Calculated properties

Crystal, Space group, System, Theory, Result
SnPbBa₂O₆, P4/mmm, +1% isotropic strain within the (001) plane, DFT (r2SCAN), strain normal to the (001) plane -0.550 %
NiPtIr₂Si₄, Pm, -, PET-OMat-S (machine-learned potential), shear modulus (Hill average) 82.63 GPa; Young's modulus (Hill average) 216.3 GPa